Simulation summary

amorphous In-Ga-Zn oxide (In:Ga:Zn = 1:4:1), O atom (neighbours In at 2.08 Å (which has 5 O), In at 2.12 Å (5 O), In at 2.12 Å (6 O); 2.32 Å from the defect) at an O vacancy (charge +2; the missing O was bonded to 3 In and 1 Ga; nearest metals In at 2.4 Å, In at 2.5 Å, In at 2.5 Å, Ga at 2.5 Å and Ga at 3.2 Å)
functional: r2SCAN
remark: such values missed their lab check; a learned potential made the glass; includes a lasting rearrangement of the glass
¹⁷O quadrupolar coupling constant C_Q: 4.84 MHz
electric-field-gradient (EFG) asymmetry η: 0.63

amorphous multicomponent oxide with In, Ga and Zn cations in a mole ratio of 4:1:1, O atom (bonded to 1 In and 3 Zn; 3.14 Å from the defect) at interstitial H (charge +1; as a hydroxyl; nearest metals Zn at 2.5 Å, In at 2.6 Å, In at 2.6 Å, In at 3.3 Å and Zn at 3.4 Å)
functional: r2SCAN
remark: such values missed their lab check; a learned potential made the glass
¹⁷O quadrupolar coupling constant C_Q: 1.79 MHz
electric-field-gradient (EFG) asymmetry η: 0.31